DFT results

A (010) slab of gold silver antimonide Au₂Ag₆Sb in #71 (slab thickness = 17.4 Å) was studied in r²SCAN, where its mean nearest-neighbour distance equals 2.844 Å, its height difference between the highest and lowest nuclei in the film equals 15.86 Å and its smallest interatomic separation equals 2.785 Å.

AuCu3In in Imma was studied in GGA-PBEsol, where its bulk modulus B0 equals 139 GPa.